First-principles data

Q: What does hybrid DFT (HSE06) give for tetragonal Ti2PbSrO6 (No. 123) (external pressure of 12 GPa)?
A: The calculated E_gap is 3.2 eV.
As measured, Pb0.5Sr0.5TiO3 (alloy) has an optical gap of 3.55 eV (film).

Task: estimate the HSE06@PBE result for a 2D sheet of HfSe2 (hafnium(IV) selenide) (biaxially strained in plane by -0.8%).
Answer: calculated E_gap 1.1 eV

Task: estimate the GW (G0W0@PBE) result for orthorhombic ZnMg2O3 (No. 71) ((010) in-plane biaxial strain of -2.4%).
Answer: calculated E_gap 5.3 eV

Task: estimate the non-SCC DFTB+LJ (tight binding) result for a 2D sheet of C (carbon) (uniaxial ΔL/L_0 = -2% along the in-plane direction orthogonal to a shortest lattice vector).
Answer: calculated E_gap 0.0 eV

Task: estimate the DFT (PBE) result for monoclinic Ta2O5 (ditantalum pentoxide) (No. 12).
Answer: calculated E_gap 3.2 eV
In the lab, Ta2O5 (orthorhombic) shows a band gap of 4.1 eV.

Q: What does DFT (r2SCAN) give for orthorhombic PbMgO2 (No. 38)?
A: The calculated E_gap is 1.0 eV.

Task: estimate the LDA (VWN) result for MoWSSe3 (P3m1).
Answer: calculated E_gap 0.8 eV

Q: What does hybrid DFT (HSE06) give for cubic disilver oxide (No. 224)?
A: The calculated E_gap is 1.1 eV.
Experiment gives it a band gap of 1.46 eV (p-type).

Task: estimate the PW91 result for monoclinic W6Nb (No. 12).
Answer: calculated E_gap 0.0 eV

Q: What does HSE06@PBE give for orthorhombic LiNbO3 (lithium metaniobate) (No. 33)?
A: The calculated E_gap is 5.1 eV.
In the lab, LiNbO3 (R3c) shows an optical gap of 3.81 eV (powder, direct allowed Tauc fit, UV-Visible Tauc plot).

Task: estimate the AM05 result for Sc2Ti2O7 (C2/m) (+1.5% uniaxial strain along [100], other dimensions held).
Answer: calculated E_gap 3.8 eV

Task: estimate the GW (G0W0@PBE) result for antifluorite dipotassium monoxide (+1.6% [111] uniaxial strain).
Answer: calculated E_gap 3.2 eV

Q: What does DFT (PBE) give for trigonal Si3CSn2 (No. 156) (external pressure of 8 GPa)?
A: The calculated E_gap is 0.0 eV.

Task: estimate the DFT (PBEsol) result for monoclinic TiZrHf2N4 (No. 10) ((001)-plane biaxial strain: -1.5%, cell clamped out of plane).
Answer: calculated E_gap 0.0 eV

Q: What does DFT (r2SCAN) give for cryolite-type sodium hexafluoroindate?
A: The calculated E_gap is 6.2 eV.

Task: estimate the PBEsol+D3 result for monoclinic Bi2Na2S3Te (No. 8) (+1.6% axial strain along [100] at fixed cross-section).
Answer: calculated E_gap 1.1 eV